DFT results

C1 Nb1 P1 Ti1 (P4/mmm, #123) by AM05 → formation energy -0.59 eV/atom
C1 Ta1 Ti1 (P3m1, #156) by PBEsol → formation energy -0.65 eV/atom
Ag2 In1 Ti1 (Fm-3m, #225) by rev-vdW-DF2 (remark: doubtful: it includes the strain energy of another functional's geometry) → formation energy 0.01 eV/atom
Mo1 Nb1 (P4/mmm, #123), superlattice with a 3 + 3 repeat by PBEsol → formation energy -0.07 eV/atom